According to HSE06+D3, monoclinic C14H4Te12 in P21, No. 4 has an average distance from the Te site to its 2 nearest neighbors of 2.098 Å. At the HSE06+D3 level, As4Te5 in P21/m shows an average distance from the Te site to its 2 nearest neighbors of 2.602 Å.